Computed values

| Formula | Space group | System | Functional | Remark | ΔE<sub>sub</sub> [eV] |
|---|---|---|---|---|---|
| Mg2BeCd2Te5 | Cm | S substituting for Te (site 3 of 5), 1 in 15 | GGA-PBEsol | doubtful: it includes the strain energy of another functional's geometry | -0.98 |
| rhombohedral Li2CdSiGe2 | R3m | lead-for-lithium substitution (PbLi) (site 2 of 2), 1 in every 8 substituted | GGA-PBE | - | 1.83 |
| titanium(IV) oxide | I4/m, #87 | Hf<sub>Ti</sub> center, 1/12 substitution | AM05 | doubtful: it includes the strain energy of another functional's geometry | -1.10 |
| Na<sub>5</sub>C<sub>3</sub>N<sub>6</sub> | Im-3m, #229 | O<sub>C</sub> center, 1/6 substitution | r²SCAN | doubtful: it includes the strain energy of another functional's geometry | 3.58 |